Calculated properties

compound	case	method	remark	binding energy of the Pt 4f7/2 photoemission line (zero at the Fermi level, calibrated using one measured line) [eV]	Pt 4f7/2 core-level shift with respect to the substrate line [eV]
bare Pt(111) surface	surface Pt atom (bonded to 9 Pt, and to Cl of the adsorbate; 0.1 Å above the adsorbate-free surface's top heavy atom) beside intact adsorbed MoO2Cl2, surface concentration Γ = 0.94 nm⁻²	RPBE ΔSCF on r2SCAN+rVV10 geometries	its lab check passed, but had no case like this; partly dissociated, with a bond stretched by over 18%	71.22	0.16